{"formula": "Ta₂N (ditantalum nitride)", "sg": "P3̄m1", "case": "freestanding 1.24-nm-thick (101̄0)-oriented thin film, 14 atomic layers, symmetric Ta termination, as-cut d_12 = 0.89 Å to the subsurface Ta layer, T = 300 K, I ∥ [12̄10]", "xc": "PBEsol on rescaled r²SCAN geometries", "remark": "not checked against measurements; functionals differ widely on its moments", "ballistic conductance per unit width G/W [G₀/nm]": 10.4, "ballistic conductance normalised to cross-sectional area [×10¹⁵ S/m²]": 0.650, "ratio of ballistic conductance per cross-sectional area to that of the bulk": 0.939, "conductivity relative to bulk at the same constant relaxation time": 0.467}
{"formula": "a-Al₂O₃ with 7.2 F atoms/nm²", "case": "etch step HF(g) → F (on 1 Al) + H (on 1 O), with the surface's O-Al and O-Al parted (HF splitting its H-F bond, starting over Al and O), 1.11 nm² surface cell", "xc": "RPBE//r²SCAN+rVV10", "remark": "not checked against measurements; one patch of a glass that a learned potential made; the surface is metastable, as it has a lower form", "reactant adsorption energy (negative if bound) [eV]": -0.62, "ΔE (separated reactants → product) [eV]": -1.26}
{"formula": "one In atom on free-standing monolayer 1H-MoS2 with two S vacancies, one in each face and as close as they can be, at 2% biaxial tension", "xc": "r²SCAN+rVV10", "remark": "this method missed its lab check", "binding energy at the most stable site, relative to the free atom (positive = bound) [eV]": 2.69, "ΔE_TS for atom permeation, referenced to the gas-phase atom [eV]": 0.12, "most favourable site energy per In atom relative to bulk In [eV]": -0.05, "transition-state energy of through-layer migration, bulk indium as reference [eV]": 2.77, "energy of the lowest-energy site referenced to the adatom on the pristine sheet [eV]": -0.97, "energy at the through-sheet saddle point with respect to an adatom on the defect-free sheet [eV]": 1.84}
{"formula": "tmm adsorbed on Al-terminated Ni2Al3(10-11)", "case": "tmm: trimethylenemethane", "xc": "r²SCAN+rVV10//rev-vdW-DF2", "remark": "the same calculation in rev-vdW-DF2 missed its lab check", "E_f (vs. CH₄(g), H₂(g)) [eV]": 2.35}
{"formula": "the gas-phase insertion AlH(CH3)2 + SiHCl → Al(SiH2Cl)(CH3)2", "xc": "r²SCAN-D4//ωB97X-D3(BJ)", "reaction enthalpy ΔH_r (298 K) [kJ/mol]": -206.6}
{"formula": "Ti (titanium)", "sg": "P6₃/mmc", "case": "Clᵢ migration", "xc": "r²SCAN+rVV10 on rescaled r²SCAN geometries", "remark": "not checked against measurements", "classical (001) in-plane migration barrier (no ZPE) [eV]": 1.25, "energy barrier to diffusion parallel to the (001) plane with zero-point vibrational energy from r2SCAN [eV]": 1.23}
{"formula": "substitutional N on the O site in amorphous Ga-Zn-O (Ga:Zn = 5:1)", "case": "relative to half a molecule each of N₂ and O₂, electron chemical potential at the CBM, O site with original nearest neighbours Ga at 1.81, 1.92 Å and Zn at 2.02 Å", "xc": "r2SCAN meta-GGA", "remark": "a learned potential made the glass; not checked against measurements, and a related check on crystals missed; a single hole may be bound too weakly; one site in one model", "ΔE_f (charge 0) [eV]": 4.38}
{"formula": "OH/H₂O-terminated GaN(0001) (3:1, one ligand on every top Ga) after HF adsorption at 3.8 nm⁻²", "case": "1.05 nm² surface cell", "xc": "r²SCAN+rVV10", "remark": "a rebuilt layer, which a real surface needn't reach; the polar slab has an unscreened field; the starting surface has a lower form", "pre-modification mean Bader charge, lifted surface Ga bonded to 2 added F [e]": 1.74, "mean q_Bader(Ga) after modification, lifted surface Ga bonded to 2 added F atoms [e]": 2.09}
{"formula": "hydroxylated monoclinic HfO₂(1̄11) surface carrying 2.3 terminal and 2.3 bridging OH per nm², modified by F substitution of OH at 4.6 per nm²", "case": "recoil ejection of HfF from the surface, collective outward-normal kick to HfF including bridging ligands, 5 Hf-O, 1 Hf-F and 1 F-Hf surface bonds, Hf 1.19 Å below the highest atom, 1.31 nm² cell, 0 K", "xc": "r²SCAN molecular dynamics", "remark": "not checked against measurements; may be off, as the trajectory didn't conserve energy well; it passes close to another atom; a weaker kick sends it skimming sideways, and might free it in the end; the threshold for a recoil of one of its atoms alone could be quite different", "ejection threshold energy, Hf leaving as HfF₂O [eV]": 18.7}
{"formula": "OH⁻-mediated scission of the Si–O bond of the SiGe cluster model SiH₂(GeH₃)-OH in water", "case": "3 extra explicit H2O, [etchant] = 1 M, associative pathway", "xc": "ωB97M-V/SMD//B3LYP-D4", "remark": "this method missed its lab check", "gas-phase electronic energy component of the Gibbs free energy of activation at 25 °C [kJ/mol]": 37.1, "continuum solvation term of the activation Gibbs energy ΔG‡ at 25 °C [kJ/mol]": 9.1, "ΔZPE term of the free-energy barrier ΔG‡ at 25 °C [kJ/mol]": -0.3, "ΔH‡_thermal (25 °C, excl. ZPE) [kJ/mol]": -6.2, "-TΔS term in the Gibbs free energy barrier at 25 °C [kJ/mol]": 16.0}
{"formula": "amorphous InGaZnO_x (In/Ga/Zn molar ratio 1/3/2)", "case": "Ga atom (bonded to 5 O; to 4 O without the defect; 2.67 Å from the defect) at interstitial H (charge -1; as a hydroxyl; nearest metals Ga at 2.4 Å, Ga at 2.7 Å, Ga at 2.7 Å, Zn at 2.7 Å and Zn at 2.7 Å)", "xc": "HSE06 on r²SCAN geometries", "remark": "such values missed their lab check; a learned potential made the glass; metals trap two of the electrons, and in HSE06 such forms are almost never as stable as charge +1; includes a lasting rearrangement of the glass", "quadrupole interaction constant C_Q of the ⁷¹Ga nucleus [MHz]": 19.5}
{"formula": "amorphous InGaZnO_x (In/Ga/Zn molar ratio 3/2/1)", "case": "O atom (bonded to 1 In and 2 Ga; 3.20 Å from the defect) at an O vacancy (charge +2; the missing O was bonded to 1 In and 2 Ga; nearest metals In at 1.9 Å, Ga at 2.2 Å, Ga at 2.7 Å, Ga at 3.4 Å and Ga at 3.5 Å)", "xc": "r2SCAN meta-GGA", "remark": "such values missed their lab check; a learned potential made the glass; includes a lasting rearrangement of the glass", "¹⁷O QCC (C_Q) [MHz]": 5.16, "asymmetry η_Q of the quadrupole coupling tensor": 0.61}
{"formula": "non-crystalline In-Ga oxide of metal composition In:Ga = 1:2", "case": "Ga atom (bonded to 4 O; 3.27 Å from the defect) at interstitial H (charge -1; as H on metal; nearest metals Ga at 1.5 Å, Ga at 1.9 Å, Ga at 2.8 Å, In at 3.0 Å and Ga at 3.1 Å)", "xc": "r2SCAN meta-GGA", "remark": "such values missed their lab check; a learned potential made the glass; usually not the lowest form at this charge; the sign means little, as η is near 1", "quadrupole interaction constant C_Q of the ⁷¹Ga nucleus [MHz]": -11.5, "asymmetry η_Q of the quadrupole coupling tensor": 0.94}
{"formula": "WSi2", "sg": "I4/mmm", "case": "N migration by the interstitial mechanism", "xc": "RPBE on rescaled r²SCAN geometries", "remark": "not checked against measurements", "migration energy for three-dimensional diffusion excluding zero-point energy [eV]": 1.62, "ZPE-corrected 3D migration barrier (ZPE from r2SCAN) [eV]": 1.57}
{"formula": "non-crystalline Ga-Zn oxide of metal composition Ga:Zn = 1:2", "case": "O atom (bonded to 1 Ga and 3 Zn; 2.83 Å from the defect) at an O vacancy holding one H (charge -1; as H on metal; the missing O was bonded to 1 Ga and 2 Zn; nearest metals Zn at 1.4 Å, Ga at 1.6 Å, Zn at 2.3 Å, Zn at 3.2 Å and Zn at 3.3 Å)", "xc": "r2SCAN meta-GGA", "remark": "not checked against measurements; a learned potential made the glass; metals trap two of the electrons, and in HSE06 such forms are almost never as stable as charge +1; without the cell's charged background, about 0.2 eV higher per unit of positive charge; with the core hole its sign may differ", "initial-state contribution to the O 1s binding energy shift from the average over O atoms in the defect-free film [eV]": -0.14, "O 1s binding energy shift without final-state effects, relative to the same atom in the absence of the defect [eV]": -0.14}
{"formula": "silicon (100) (clean p(2×2) buckled-dimer starting surface, added fluorine coverage 13.5 nm⁻²)", "case": "one impact of a neutral 25 eV Kr atom, θ = 0°, aim point 0.1 Å from the topmost Si atom, impact parameters 1.30 Å to F at 0.8 Å above the top and 1.50 Å to F at 0.6 Å above the top, T = 0 K, depth positive below the host's topmost atom and negative above", "xc": "r²SCAN molecular dynamics", "remark": "one trajectory, not a mean", "distance from the projectile to the nearest atom at 88 fs [Å]": 2.71, "distance from the projectile to the nearest atom at 130.3 fs [Å]": 2.80, "distance from the projectile to the nearest atom at 171.8 fs [Å]": 3.23, "distance from the projectile to the nearest atom at 212.2 fs [Å]": 3.09, "distance from the projectile to the nearest atom at 253.8 fs [Å]": 3.19, "distance from the projectile to the nearest atom at 295.8 fs [Å]": 3.72}
{"formula": "HCO adsorbed on Mo(110) precovered with 10.7 CO per nm²", "case": "1.12 nm² cell", "xc": "r²SCAN+rVV10//rev-vdW-DF2", "remark": "the same calculation in rev-vdW-DF2 missed its lab check on clean surfaces", "E_f [CH₄(g)/H₂O(g)/H₂(g) reference] [eV]": 1.03, "change in adsorption energy relative to the clean surface (positive = weaker binding) [eV]": 0.78}
{"formula": "hexagonal lanthana", "case": "copper replacing lanthanum (CuLa), charge -2, atom: O with 1 Cu at 1.85 Å and 3 La at 2.39 to 2.46 Å, 1.8 Å from the defect", "xc": "HSE06 ΔSCF on r²SCAN geometries", "remark": "such values missed their lab check", "O 1s XPS chemical shift vs. the equivalent site in the defect-free crystal [eV]": 0.17, "ΔE_B(O 1s) relative to the perfect-crystal O site average [eV]": 0.31}
{"formula": "the gas-phase dissociative electron attachment e⁻ + ZrCl3(OEt) → ZrCl2(OEt)⁻ + Cl", "xc": "CCSD(T)//ωB97X-D3(BJ)", "remark": "not checked against measurements", "thermochemical threshold at 0 K [eV]": 3.98}
{"formula": "O vacancy close to the Ge(111)/GeO₂ interface", "case": "site in the amorphous GeO₂ film, 1.4 Å off interface 1, CN = 2 (Ge)", "xc": "HSE06 hybrid DFT", "remark": "one site in one model; one charge is only metastable; this method missed its lab check; includes rebonding", "ΔQ between the relaxed geometries of charge states +2 and 0 [amu^½ Å]": 22.6}
{"formula": "non-crystalline In-Zn oxide of metal composition In:Zn = 1:3", "case": "O atom (bonded to 1 In and 3 Zn at 1.96 to 2.14 Å), sample 7, generated by quenching, no defect introduced", "xc": "HSE06 on r²SCAN geometries", "remark": "such values missed their lab check; a learned potential made the glass", "¹⁷O QCC (C_Q) [MHz]": 1.89}
{"formula": "rutile titania", "sg": "P4₂/mnm", "case": "aluminum–hydrogen complex (Al_Ti–Hᵢ), charge +1, spin 1/2, about C1 symmetry, nucleus: H with 1 O at 0.98 Å, part of the defect, 2.89 Å from the atom with the most spin", "xc": "HSE06 hybrid DFT", "¹H Fermi contact coupling [MHz]": 0.24, "electron–nuclear dipolar coupling A_dip of ¹H (A∥ = A_iso + 2A_dip) [MHz]": 2.69, "∫(ρ↑ − ρ↓) dV over the atom's Voronoi cell [electrons]": 0.000}
{"formula": "(111) slab in vacuum with 5 cation layers cleaved from bulk cubic ZrO₂ (space group P4̄3m)", "case": "in-plane lattice strained -4.5% biaxially, without adsorbates, symmetry held", "xc": "r²SCAN+rVV10", "remark": "not checked against measurements", "excess energy of the equally strained parent bulk over the zero-strain bulk monoclinic polymorph (P21/c) [meV per cation]": 199.1}
{"formula": "O vacancy near the amorphous ZrO₂/amorphous SiO₂ interface", "case": "site in the amorphous ZrO₂ film, 4.7 Å off interface 2, CN = 2 (Zr)", "xc": "HSE06 hybrid DFT", "remark": "one site in one model; includes a wider rearrangement of the stack; not converged with the cell's size; an unsure charge correction; a lower structure may be missing; this method missed its lab check", "defect effective U parameter centered on charge state +1 [eV]": -0.27}